Within MACE-MPA-0 (machine-learned potential), MgGaPO (Pca21) is found to have a bulk modulus B of 81 GPa.
Hf2Nb2In (I4/mmm) was studied in PET-OMat-S (machine-learned potential), where its bulk modulus B equals 119 GPa.
Within HSE06, Si4GeSn3 (P2) is found to have a bulk modulus B of 69 GPa.
Within SevenNet-0 (machine-learned potential), Hf3TaNi2 (Fmm2) is found to have a bulk modulus B of 152 GPa.
BaZrV2O8 (P-3m1) was studied in PET-OMat-S (machine-learned potential), where its bulk modulus B equals 62 GPa.
Within PET-OMAD-S (machine-learned potential), Ag2AlGaSSe3 (P1) is found to have a bulk modulus B of 53 GPa.
Within PET-OMat-S (machine-learned potential), HfAgGa (P-6m2) is found to have a bulk modulus B of 116 GPa.
In4GaP5 (I-4) was studied in PET-OMat-S (machine-learned potential), where its bulk modulus B equals 61 GPa.
Within PBEsol, Li2TlCl3 (Immm) is found to have a bulk modulus B of 29 GPa.
Within PBEsol, CsSrP (R-3m) is found to have a bulk modulus B of 22 GPa.
Within r²SCAN, Ge2SnTe2S2 (Cm) is found to have a bulk modulus B of 29 GPa.
Zr2TiCu (P42/mmc) was studied in PET-MAD-S 1.6 (machine-learned potential), where its bulk modulus B equals 105 GPa.
ZnGaAlSO3 (P1) was studied in HISS, where its bulk modulus B equals 100 GPa.
Ti2CuPdGa2 (P-6m2) was studied in PBEsol, where its bulk modulus B equals 148 GPa.
Within PBEsol, CsTaO3 (Cmmm) is found to have a bulk modulus B of 143 GPa.
Within HSE06, Ti2GeO (R3m) is found to have a bulk modulus B of 176 GPa.